Calculated properties

At the r2SCAN meta-GGA level, P on O's site in α-Al2O3 [R-3c] (charge +5, P relaxed off the site, like an interstitial beside a vacancy) shows a P displacement from the ideal lattice site of 1.28 Å.

According to r2SCAN meta-GGA, P on B's site in cubic BAs [F-43m] (charge +1, 1 unpaired electron) (remark: rough, as its electronic state depends on the k-points) has a P displacement from the ideal lattice site of 0.05 Å.

According to r2SCAN meta-GGA, P on O's site in wurtzite BeO [P63mc] (neutral, 1 unpaired electron) has a P displacement from the ideal lattice site of 0.07 Å.

At the r2SCAN meta-GGA level, P on B's site in BN [F-43m] (neutral) shows a P displacement from the ideal lattice site of 0.31 Å.

According to r2SCAN meta-GGA, the P_Si defect in zinc blende Ge₀.₅Si₀.₅ (ordered model, q = +1) has a P displacement from the ideal lattice site of 0.00 Å.

At the r2SCAN meta-GGA level, the P_O defect in monoclinic HfO₂ [P2₁/c] (net defect charge +5, phosphorus displaced on relaxation to a quasi-interstitial position by the empty threefold oxygen site) shows a P displacement from the ideal lattice site of 1.32 Å.

At the r2SCAN meta-GGA level, P on N's site in beta-Si3N4 [P63/m] (6h N site, neutral, P relaxed off the site) shows a P displacement from the ideal lattice site of 0.75 Å.